Simulation summary

When Cs3RbIr2Cl2Br10 [Pmm2] (at 2 GPa) is calculated with SevenNet-l3i5 (machine-learned potential), the volume is 31.1 Å³ per atom.
We ran HSE06 on orthorhombic Y₃NbO₇ [Cmcm] and found that its volume is 13.0 Å³ per atom.